tetragonal FeCo2AlC (P4/mmm, tetragonal)
functional: r2SCAN meta-GGA
remark: without LO-TO splitting
top zone-centre optical mode: 704 cm^-1

monoclinic SnGe3S4 (Pm, monoclinic), ε_biax = +1.2% in the (001) plane
functional: r²SCAN+rVV10
remark: without LO-TO splitting
top zone-centre optical mode: 330 cm^-1

tetragonal AuAlS2 (I-42d, tetragonal)
functional: DFT (PBEsol)
remark: without LO-TO splitting
top zone-centre optical mode: 438 cm^-1

trigonal ZrFe5O3 (P31m, trigonal)
functional: DFT (PBEsol)
remark: without LO-TO splitting
top zone-centre optical mode: 560 cm^-1